- gas-phase reaction TaBr5 + HF → TaFBr4 + HBr: transition-state theory on ωB97M(2)//PBE0-D3(BJ) (remark: not checked against measurements; the reactants first form a complex; the barrier from the reactants' complex may be much higher) log10 of the reaction frequency per molecule (s⁻¹) in 100 Pa of co-reactant at 200 °C 2.3, log10 of the reaction frequency per molecule (s⁻¹) in 100 Pa of co-reactant at 300 °C 2.4, log10 of the reaction frequency per molecule (s⁻¹) in 100 Pa of co-reactant at 400 °C 2.5
- low-density a-InGaZnO4 (ρ = 5.53 g/cm³), O atom (bonded to 3 In and 1 Ga; 3.32 Å from the defect) at an O vacancy (charge +2; the missing O was bonded to 2 In and 1 Zn; nearest metals In at 2.2 Å, In at 2.4 Å, Zn at 2.6 Å, Zn at 3.7 Å and Zn at 3.7 Å): HSE06 on r2SCAN geometries (remark: such values missed their lab check; a learned potential made the glass) NQCC C_Q for ¹⁷O -2.88 MHz
- single CH4 molecule on a free-standing nanoporous h-BN monolayer (one N and its three nearest neighbours removed, 6 pore-edge atoms substituted by O): transition-state theory on rev-vdW-DF2 on r2SCAN+rVV10 geometries (remark: not checked against measurements; rough, by a factor of ten or more; no tunnelling) decadic logarithm of the sheet penetration rate (s⁻¹ per opening, from free gas at 1 bar, 25 °C) -29.7, decadic logarithm of the sheet penetration rate (s⁻¹ per opening, from free gas at 1 bar, 400 °C) -10.3
- SiBCN (amorphous, 8 at% H, model formula Si28B24N54C8H10), reaction Si-C + H2 → Si-H + H-C of one molecule with one Si-C bond, one bond chosen as representative, 1.9 Å long, coordination 2 N + 2 C at the attacked Si and 2 B + 2 Si at the leaving C, angles to the bond at that C 95°, 115°, 130°: r2SCAN+rVV10 (remark: not checked against measurements; the glass is a bond-switching model; this glass's gap and easiest reactions may be those of defects) energy of the pre-reaction complex relative to the gas-phase molecule and the bare glass 2.10 eV
- wurtzite GaN [P63mc], vacancy of Ga next to interstitial H, charge +1, spin 3/2, about Cs symmetry, nucleus: Ga with 4 N at 1.93 to 1.95 Å, 1.95 Å from the atom with the most spin, mean of 2 alike: HSE06 hybrid DFT (remark: a state with opposed spins is lower; the ground state is unsure; the isotropic part lacks core polarization) ⁶⁹Ga principal hyperfine coupling constant (smallest in magnitude) -30.4 MHz, intermediate-magnitude principal value of the ⁶⁹Ga hyperfine tensor -33.0 MHz, principal value of A(⁶⁹Ga) with the greatest magnitude -33.9 MHz
- dissociation of adsorbed H2 into 2 adsorbed H atoms on Rh(111) at a Cl precoverage of 4.0 nm⁻², simulation cell of 1.01 nm² in the surface plane: harmonic transition-state theory on optB88-vdW//rev-vdW-DF2 (remark: the same calculation in rev-vdW-DF2 missed its lab check on clean surfaces' barriers) log10 of the reverse reaction rate per site in s⁻¹ at unit coverages and 300 °C 11.1, log10 of the unblocked reaction probability per gas-surface encounter at 300 °C (no blocking by the layer) -0.2
- ZrO2 [Pca21], Mo on Zr's site: DD-RSH-CAM (remark: a charge may not be stable) photoluminescence linewidth at room temperature for recombination of a conduction-band electron with the defect in charge state +1 0.71 eV
- ZnO (P63mc) at a doping level of 2.6×10²¹ cm⁻³ (6.25% substitution of O by S), periodically doped with neutral impurities, r2SCAN cell parameters from before doping, excluding SOC: LAK on r2SCAN geometries (remark: not checked against measurements) shift of the valence band maximum on doping, referenced to the host atomic cores 0.299 eV, band-unfolding weight of the VBM state 57 %, S-projected weight of the valence-band edge 20 %, CBM energy of the doped crystal relative to the pristine CBM, after alignment at the host cores 0.207 eV, unfolded spectral weight of the conduction band minimum 94 %, fraction of the conduction band edge state on sulfur 2.4 %
- oxygen vacancy in amorphous In–Ga–Zn–O (In:Ga:Zn = 4:2:3), electron chemical potential at the CBM, ½O2 as the reservoir: r2SCAN meta-GGA (remark: a learned potential made the glass; not checked against measurements; some of its traps are shallow in r2SCAN, and may ionise in a larger cell) std. dev. of formation energy over sites, q = 0 0.30 eV
- clean Al(111), C atom (bonded to 3 H and N; one of 8 alike) of intact adsorbed Hf(NMe2)4, adsorbed at an areal density of 0.91/nm²: RPBE ΔSCF on r2SCAN+rVV10 geometries (remark: not checked against measurements; the hole is probably overscreened in this small cell) BE(C 1s) + Φ(adsorbate-free surface) − BE(C 1s, C bonded to 3 H and N in Hf(NMe2)4 gas) -1.17 eV
- NH3 binding to [Ni(NH3)3(H2O)3]²⁺ in water (giving [Ni(NH3)4(H2O)2]²⁺ + H2O): ωB97M-V/C-PCM//B3LYP-D4 with no outer waters (remark: the same calculation in ωB97M-V/SMD missed its lab check) log K for binding at 25 °C 3.3
- monoclinic (P21/c) HfO2, clamped to the polar phase's (001) plane at 0% biaxial strain, in its own lowest orientation: r2SCAN meta-GGA (remark: not checked against measurements) smallest pseudocubic lattice constant 5.030 Å, median of the three pseudocubic lattice parameters 5.247 Å, longest pseudocubic lattice parameter 5.276 Å